Computed values

## AgCsO₂ (Cmcm, #63)
DFT-PBEsol results
formation energy: -0.7 eV per atom

## BiHgK (P6̄m2, #187)
r2SCAN+rVV10 results
net magnetic moment: 0.0 μB per atom

## Ni₄P₃S₅ (R3, #146)
DFT (r2SCAN) results
largest atomic moment: 0.81 μB
size of the spin polarisation at Fermi level: 28 %
lead of parallel spins over the best other order: -28 meV per magnetic atom

## S₂SeZn₃ (Pmn2₁, #31)
hybrid DFT (HSE06) results
net magnetic moment: 0.0 μB per atom

## Li₂MoO₃ (C2/m, #12)
derived from harmonic phonons (r2SCAN+U, with PBEsol+U's Born charges) results
harmonic heat capacity per volume at 298 K by r2SCAN+U: 3.39 MJ/(m³·K)

## Cs₅CuI₄ (P4/m, #83)
hybrid DFT (HSE06) results
theoretical least direct gap: 2.32 eV

## AgBrPbSe (P3m1, #156)
DFT (r2SCAN) results
formation energy: -0.6 eV per atom

## LiSrN (P4/nmm)
r2SCAN+rVV10 results
theoretical band gap: 1.1 eV